When Rb2FeSe2 (Ibam) is calculated with r2SCAN+rVV10, the heat of formation is -1.04 eV atom⁻¹. When CaAlSn2 (I4/mmm) is calculated with r2SCAN, the calculated band gap E_g is 0.00 eV. When Rb3Sc3PaTe8 (R-3m) is calculated with r2SCAN+rVV10, the energy above the convex hull is 2 meV per atom, the cohesive energy per atom is 4.19 eV atom⁻¹, the theoretical density is 5.03 g cm⁻³ and the SOC-corrected formation energy is -1.383 eV atom⁻¹. When Nb5As4 (I4/m) is calculated with r2SCAN, the Im ε_inter at ħω = 3 eV is 15 and the Im ε_inter at ħω = 5 eV is 11. When Ca3Ni4In2 (C2/m) is calculated with r2SCAN, the elastic modulus c44 is 33.1 GPa, the elastic modulus c55 is 18.7 GPa, the elastic modulus c66 is 23.0 GPa, the elastic modulus c15 is -3.7 GPa, the elastic modulus c25 is 13.1 GPa and the elastic modulus c35 is 8.1 GPa. We ran r2SCAN shifted to the HSE06 gap on PaGeO4F (C2/m) and found that its refractive index n at 7° from [100] (λ = 589 nm) is 1.85, its principal refractive index at 589 nm (axis nearly normal to the ab plane) is 1.88 and its refractive index along the b axis at 589 nm is 1.88. When Ru(NH3)2(NO)Cl3 (P21/c) is calculated with r2SCAN+rVV10, the energy above the convex hull is 63 meV per atom, the cohesive energy per atom is 3.64 eV atom⁻¹ and the theoretical density is 2.55 g cm⁻³. We ran r2SCAN on ZrAg2Zn (F-43m) and found that its mean Bader effective charge Q_B of Zr is 1.50 e, its mean Bader effective charge Q_B of Ag is -0.59 e and its mean Bader effective charge Q_B of Zn is -0.33 e.